Calculated properties

oxidative addition Mo(C6H6)(CO)2(g) + H2O(g) → MoH(C6H6)(OH)(CO)2(g)
functional: ωB97M-V//ωB97X-D3(BJ)
remark: this method missed its lab check on transition metals' reaction enthalpies; the path may end in a higher isomer of the product
Δ_rH(298 K): -55.8 kJ/mol
ΔG_rxn (100 °C, 1 bar): -1.9 kJ/mol
ΔG_rxn (200 °C, 1 bar): 12.6 kJ/mol
ΔG_rxn (300 °C, 1 bar): 26.8 kJ/mol
ΔG_rxn (400 °C, 1 bar): 40.9 kJ/mol

the gas-phase ligand exchange Nb(CH3O)5 + Zn(C2H5)2 → Nb(C2H5)(CH3O)4 + Zn(C2H5)(CH3O)
functional: PBE0-D3(BJ)//ωB97X-D3(BJ)
remark: not checked against measurements
Δ_rH(298 K): 66.2 kJ/mol

gas-phase reaction SiClF(CH3)2 + HF → SiClF2CH3 + CH4
functional: CCSD(T)//ωB97X-D3(BJ)
Δ_rH(298 K): -145.0 kJ/mol

gas-phase oxygen transfer MoCp(CO)(NO) + N2O → MoOCp(CO)(NO) + N2
functional: PW6B95-D3(BJ)//ωB97X-D3(BJ) (ωB97X-V for some structures)
remark: the same calculation in ωB97M-V missed its lab check on transition metals' reaction enthalpies
Δ_rH(298 K): -266.3 kJ/mol

gas-phase protolysis Ni(CH2CHCH2)Cp + (CH3)2NNH2 → Ni(CH3N(CH3)NH)Cp + CH3CHCH2
functional: PBE0-D3(BJ)//ωB97X-D3(BJ)
remark: the same calculation in ωB97M-V missed its lab check on transition metals' reaction enthalpies
Δ_rH(298 K): 17.6 kJ/mol

gas-phase oxidative addition NbHCp2 + SiH2Cl2 → NbH(SiH2Cl)Cp2Cl
functional: r²SCAN-D4//ωB97X-D3(BJ)
remark: the same calculation in ωB97M-V missed its lab check on transition metals' reaction enthalpies; an atom bridges the metal and another atom in the product
Δ_rH(298 K): -128.5 kJ/mol

gas-phase reaction Sn(CH3)3F + HF → Sn(CH3)2F2 + CH4
functional: CCSD(T)//ωB97X-D3(BJ)
Δ_rH(298 K): -83.1 kJ/mol

bimolecular gas-phase exchange SiHBr3 + SiH4 → SiH2Br2 + SiH3Br
functional: PW6B95-D3(BJ)//ωB97X-D3(BJ)
remark: not checked against measurements
Δ_rH(298 K): 2.8 kJ/mol

gas-phase addition of H2S to WOF4 to form W(OH)(SH)F4
functional: CCSD(T)//ωB97X-D3(BJ)
remark: not checked against measurements
Δ_rH(298 K): 48.8 kJ/mol

gas-phase oxidative addition Cu(hfac) + HCl → CuH(hfac)Cl, hfac: hexafluoroacetylacetonate
functional: ωB97M-V//ωB97X-D3(BJ)
remark: this method missed its lab check on transition metals' reaction enthalpies; a species has a lower, rearranged form; a species is a high-lying triplet, not what would really form
Δ_rH(298 K): 172.5 kJ/mol
ΔG_rxn (100 °C, 1 bar): 216.7 kJ/mol
ΔG_rxn (200 °C, 1 bar): 228.9 kJ/mol
ΔG_rxn (300 °C, 1 bar): 240.9 kJ/mol
ΔG_rxn (400 °C, 1 bar): 252.7 kJ/mol

oxidative addition CoH(PF3)3(g) + CH4(g) → CoH2(CH3)(PF3)3(g)
functional: PBE0-D3(BJ)//ωB97X-D3(BJ)
remark: the same calculation in ωB97M-V missed its lab check on transition metals' reaction enthalpies; the path may end in a higher isomer of the product
Δ_rH(298 K): 11.8 kJ/mol

the gas-phase insertion In(CH3)3 + SiHCl → In(SiHClCH3)(CH3)2
functional: CCSD(T)//ωB97X-D3(BJ)
Δ_rH(298 K): -231.2 kJ/mol